Calculated properties

| formula | case | functional | remark | core-level Al 2p3/2 binding-energy shift (relative to the substrate's own line) [eV] |
|---|---|---|---|---|
| fluorinated α-Al2O3(1-102), with 8.2 terminal F and 8.2 bridging F per nm² | surface Al atom (bonded to 5 O and F; 3.2 Å below the surface's top heavy atom; one of 10 alike) | PBEsol ΔSCF on r2SCAN+rVV10 geometries | its lab check passed, but had no case like this; the surface is metastable, as it has a lower form | 0.30 |